We ran PBE+D3(BJ) on PtVSe4 [C2/m] ((100) plane strained biaxially by -1.6%) and found that its first-shell V bond distance (max.) is 2.500 Å and its strain perpendicular to the (100) plane is 1.844 %. When magnesium metavanadate [C2/m] (10 GPa) is calculated with DFT-PBE, the first-shell V bond distance (max.) is 2.161 Å and the relative volume variation is -15.55 %. We ran DFT-PBEsol on V3Se4 [C2/m] ((001) plane strained biaxially by +2%) and found that its first-shell V bond distance (max.) is 2.804 Å and its strain perpendicular to the (001) plane is -0.961 %. We ran PBE+D3(BJ) on VMo2WS8 [Pmm2] and found that its first-shell V bond distance (max.) is 2.353 Å. When NiCo2VSi2 [Pmn21] (4 GPa) is calculated with DFT-PBE, the first-shell V bond distance (max.) is 2.840 Å and the relative volume variation is -1.897 %. We ran DFT-PBEsol on VLi2Se2 [Fmm2] ((001) plane strained biaxially by +2%) and found that its first-shell V bond distance (max.) is 2.516 Å and its strain perpendicular to the (001) plane is -1.630 %. We ran DFT-PBEsol on TaVO5 [P2/m] (at 10 GPa) and found that its first-shell V bond distance (max.) is 2.083 Å and its relative volume variation is -8.171 %. We ran DFT-PBEsol on VTiO4 [Cmmm] (-0.5% uniaxial deformation along [001]) and found that its first-shell V bond distance (max.) is 1.936 Å and its avg. transverse strain ε_T is 0.162 %. We ran DFT-PBE on MoV2HfN4 [P2/m] ((001) plane strained biaxially by -0.8%) and found that its first-shell V bond distance (max.) is 2.195 Å and its strain perpendicular to the (001) plane is 0.390 %. We ran DFT-PBEsol on NbV2TiO8 [Cmmm] ((001) plane strained biaxially by -0.5%) and found that its first-shell V bond distance (max.) is 1.975 Å and its strain perpendicular to the (001) plane is 0.366 %. When TaNb2VO8 [Cmm2] ((001) plane strained biaxially by -1.5%) is calculated with DFT-r2SCAN (remark: doubtful: two programs disagree under PBEsol), the first-shell V bond distance (max.) is 2.093 Å. When VAgK2Se4 [Fddd] ((001) plane strained biaxially by -2%) is calculated with DFT-PBEsol, the first-shell V bond distance (max.) is 2.303 Å and the strain perpendicular to the (001) plane is 1.449 %. When VNbTa [Imma] ((001) plane strained biaxially by -0.75%) is calculated with DFT-PBE, the first-shell V bond distance (max.) is 2.614 Å and the strain perpendicular to the (001) plane is 0.824 %. When lithium nickel vanadate [Cmcm] is calculated with DFT-PBE, the first-shell V bond distance (max.) is 1.777 Å. When TiVSi2 [Pmmm] is calculated with DFT-r2SCAN, the first-shell V bond distance (max.) is 2.815 Å. We ran DFT-r2SCAN on MoVNbO8 [Cm] (-1% uniaxial deformation along [001]) and found that its first-shell V bond distance (max.) is 1.711 Å and its avg. transverse strain ε_T is 0.187 %. When VOF3 [P21/c] (-1.5% biaxial strain in the (010) plane) is calculated with PBE+D3(BJ), the first-shell V bond distance (max.) is 1.875 Å and the strain perpendicular to the (010) plane is 1.053 %. We ran DFT-PBEsol on VHfB2 [Pmn21] and found that its first-shell V bond distance (max.) is 2.301 Å. We ran DFT-r2SCAN on MoPt2-type Pt2V and found that its first-shell V bond distance (max.) is 2.847 Å. We ran DFT-r2SCAN on VTiN2 [Pmm2] ((010) plane strained biaxially by +1%) and found that its first-shell V bond distance (max.) is 2.108 Å and its strain perpendicular to the (010) plane is -0.535 %. When VTa3O10 [Pm] ((001) plane strained biaxially by -1%) is calculated with DFT-PBE, the first-shell V bond distance (max.) is 1.758 Å and the strain perpendicular to the (001) plane is 0.865 %. When V2NbTaN4 [Pm] (-0.75% uniaxial deformation along [100]) is calculated with DFT-PBE, the first-shell V bond distance (max.) is 2.237 Å and the avg. transverse strain ε_T is 0.171 %. We ran DFT-PBE on VMnO4 [Cmmm] ((001) plane strained biaxially by -2%) and found that its first-shell V bond distance (max.) is 1.917 Å and its strain perpendicular to the (001) plane is 1.853 %. We ran DFT-r2SCAN on VNbTa2O10 [Pm] ((001) plane strained biaxially by -1.6%) and found that its first-shell V bond distance (max.) is 2.058 Å and its strain perpendicular to the (001) plane is 1.389 %. We ran DFT-PBEsol on vanadium(II) selenide [Cmcm] and found that its first-shell V bond distance (max.) is 2.571 Å. When VRuO4 [Cmmm] ((001) plane strained biaxially by -0.5%) is calculated with DFT-PBEsol, the first-shell V bond distance (max.) is 1.890 Å and the strain perpendicular to the (001) plane is 0.509 %. We ran DFT-PBEsol on PtVTe4 [P2/m] ((001) plane strained biaxially by +1.2%) and found that its first-shell V bond distance (max.) is 2.715 Å and its strain perpendicular to the (001) plane is -1.268 %. We ran DFT-PBE on CrB-type vanadium monoboride [Cmcm] ((001) plane strained biaxially by +1.5%) and found that its first-shell V bond distance (max.) is 2.374 Å and its strain perpendicular to the (001) plane is -0.537 %. We ran DFT-r2SCAN on HfTiV2O8 [Cmm2] and found that its first-shell V bond distance (max.) is 2.033 Å. We ran DFT-r2SCAN on TiVGe4 [F222] (+3% uniaxial strain along [010]) and found that its first-shell V bond distance (max.) is 2.934 Å and its avg. transverse strain ε_T is -0.333 %. We ran DFT-PBE on VHfO4 [P21] ((010) plane strained biaxially by +3%) and found that its first-shell V bond distance (max.) is 2.176 Å and its strain perpendicular to the (010) plane is -3.094 %. When lead(II) metavanadate [C2/m] ((001) plane strained biaxially by +1.5%) is calculated with rev-vdW-DF2, the first-shell V bond distance (max.) is 1.694 Å and the strain perpendicular to the (001) plane is -0.319 %.